{"formula": "Ga2AlAs3", "sg": "I-4m2", "xc": "DFT (PBEsol)", "density [g/cm³]": 4.750, "mean distance to the nearest neighbour [Å]": 2.455, "lattice constant a [Å]": 4.015, "lattice constant c [Å]": 16.97, "mean distance from the As site to its 4 nearest neighbours [Å]": 2.455}
{"formula": "Hf3NbO8", "sg": "Pm-3m", "xc": "r2SCAN meta-GGA", "density [g/cm³]": 9.922, "mean distance to the nearest neighbour [Å]": 2.172, "lattice constant a [Å]": 5.021, "mean distance from the Nb site to its 8 nearest neighbours [Å]": 2.171}
{"formula": "NaNbO2", "sg": "P-6m2", "xc": "DFT (PBE)", "density [g/cm³]": 5.265, "mean distance to the nearest neighbour [Å]": 2.186, "lattice constant a [Å]": 2.953, "lattice constant c [Å]": 24.70}
{"formula": "rock-salt YN", "sg": "Fm-3m", "case": "-1.5% uniaxial strain along [110]", "xc": "DFT (PBEsol)", "density [g/cm³]": 6.021, "mean distance to the nearest neighbour [Å]": 2.414, "shortest distance from N to its first shell of neighbours [Å]": 2.414, "longest distance from N to its first shell of neighbours [Å]": 2.435, "mean transverse strain [%]": 0.307, "experimental value": "unstrained YN (Fm-3m): density = 5.89 g/cm³ (X-ray density)"}
{"formula": "NaReS4", "sg": "I4_1/amd", "xc": "DFT (PBE)", "density [g/cm³]": 3.193, "mean distance to the nearest neighbour [Å]": 2.282, "lattice constant a [Å]": 6.961, "lattice constant c [Å]": 14.48, "mean distance from the Na site to its 12 nearest neighbours [Å]": 3.694}
{"formula": "GeSi3O8", "sg": "C2", "xc": "DFT (PBEsol)", "density [g/cm³]": 2.668, "mean distance to the nearest neighbour [Å]": 1.633, "lattice constant a [Å]": 7.115, "lattice constant b [Å]": 7.110, "lattice constant c [Å]": 7.011, "β of the conventional cell [°]": 90.26}
{"formula": "AsINi2", "sg": "R3m", "xc": "DFT (PBEsol)", "density [g/cm³]": 6.524, "mean distance to the nearest neighbour [Å]": 2.298, "lattice constant a [Å]": 3.855, "lattice constant c [Å]": 18.94, "mean distance from the Ni site to its first shell of neighbours [Å]": 2.282}
{"formula": "LaAl2ScO6", "sg": "P3m1", "xc": "DFT (PBE)", "density [g/cm³]": 4.801, "mean distance to the nearest neighbour [Å]": 2.104, "lattice constant a [Å]": 3.389, "lattice constant c [Å]": 11.61, "mean distance from the Al site to its first shell of neighbours [Å]": 2.079}
{"formula": "CCr2N", "sg": "P4/mmm", "xc": "DFT (PBE)", "remark": "not the ground state", "density [g/cm³]": 6.232, "mean distance to the nearest neighbour [Å]": 2.048, "lattice constant a [Å]": 2.897, "lattice constant c [Å]": 4.129, "mean distance from the Cr site to its 6 nearest neighbours [Å]": 2.054}
{"formula": "Ga2SeTe3Tl2", "sg": "Fmm2", "xc": "DFT (PBEsol)", "density [g/cm³]": 7.381, "mean distance to the nearest neighbour [Å]": 2.749, "lattice constant a [Å]": 6.660, "lattice constant b [Å]": 11.61, "lattice constant c [Å]": 11.76, "mean distance from the Tl site to its 10 nearest neighbours [Å]": 3.455}
{"formula": "GeSc2Se2Te2", "sg": "R-3m", "xc": "rVV10", "density [g/cm³]": 4.818, "mean distance to the nearest neighbour [Å]": 2.757, "lattice constant a [Å]": 3.872, "lattice constant c [Å]": 45.85, "mean distance from the Sc site to its 3 nearest neighbours [Å]": 2.806}
{"formula": "MoNbW2", "sg": "C2/m", "case": "C2/m order with 44% unlike pairs", "xc": "DFT (PBEsol)", "density [g/cm³]": 14.45, "mean distance to the nearest neighbour [Å]": 2.740, "lattice constant a [Å]": 5.492, "lattice constant b [Å]": 8.967, "lattice constant c [Å]": 5.510, "β of the conventional cell [°]": 109.5}
{"formula": "GeIrPd", "sg": "P4/nmm", "xc": "DFT (PBE)", "density [g/cm³]": 12.79, "mean distance to the nearest neighbour [Å]": 2.444, "lattice constant a [Å]": 3.902, "lattice constant c [Å]": 6.334, "mean distance from the Ir site to its 12 nearest neighbours [Å]": 2.772}
{"formula": "AlGa2InSe6", "sg": "Cm", "xc": "DFT (PBE)", "density [g/cm³]": 4.704, "mean distance to the nearest neighbour [Å]": 2.467, "lattice constant a [Å]": 19.12, "lattice constant b [Å]": 3.828, "lattice constant c [Å]": 7.399, "β of the conventional cell [°]": 100.2}
{"formula": "AlN8Y7", "sg": "Cm", "xc": "r2SCAN meta-GGA", "density [g/cm³]": 4.832, "mean distance to the nearest neighbour [Å]": 2.159, "lattice constant a [Å]": 9.900, "lattice constant b [Å]": 7.832, "lattice constant c [Å]": 8.362, "β of the conventional cell [°]": 126.2}
{"formula": "rutile-type O2Ta", "xc": "DFT (PBE)", "density [g/cm³]": 9.843, "mean distance to the nearest neighbour [Å]": 2.026, "lattice constant a [Å]": 4.989, "lattice constant c [Å]": 2.887, "mean distance from the Ta site to its 6 nearest neighbours [Å]": 2.064, "experimental value": "density = 10 g/cm³ (tetragonal, 298 K), a = 4.709, c = 3.065 Å (tetragonal)"}